DFT results

Pt7AlGe2 (space group #139), (100)-oriented surface, film 6.0 angstroms in thickness / DFT-PBEsol / density of states N(E) averaged over approximately EF ± 0.2 eV 0.463 states/eV per atom
Eu2Ti2O5 (space group #123) / hybrid DFT (HSE06) / calculated VBM–CBM gap 0.00 eV
KTlO2 (space group R-3m) / hybrid DFT (HSE06) / calculated VBM–CBM gap 2.11 eV
V3S2, sheet / HSEsol / WF 4.28 eV
Mg2ScPd2 (space group #164) / DFT-PBEsol / B0 83 GPa
HgZn5Te6 (space group #156), neutral V_Te (site 4 of 6), relative to the pure elements, supercell of 36 atoms / DFT-PBEsol / formation energy 1.42 eV
Mg2SiO4 (space group P-3m1), Cu substituting for Si, 1 in 6 / r2SCAN+rVV10 / cell spin magnetic moment 3 Bohr magnetons / largest atomic spin magnetic moment 1.041 Bohr magnetons
In4AlAsSb4 (space group #44), (010)-oriented surface, film 9.0 angstroms in thickness / hybrid DFT (HSE06) / CBM depth below vacuum 3.75 eV